DFT results

We ran DFT (PBEsol) on a (100) slab of tetragonal Ag2NiSn (P4/nmm) (8.4 Å film) and found that its work function is 4.48 eV.